{"formula": "Mn at the Σ5 CSL twist boundary on the (001) plane of fcc Ir", "case": "1.35 solute atoms per nm²", "xc": "RPBE", "remark": "the same calculation in r2SCAN missed its lab check; the functionals disagree on the sign", "minimum segregation energy over all sites, relative to the most stable bulk Ir site (negative if bound) [eV]": -0.09}